1. RhCu2Zn5 (I4/mmm): DFT-r2SCAN real permittivity ε′ at 633 nm -13, dielectric loss factor ε″ at 633 nm wavelength 12
2. MgNi6In8 (R-3): DFT-r2SCAN spectral reflectance R(λ) at 450 nm 49 %, spectral reflectance R(λ) at 550 nm 50 %, spectral reflectance R(λ) at 633 nm 49 %, spectral reflectance R(λ) at 650 nm 49 %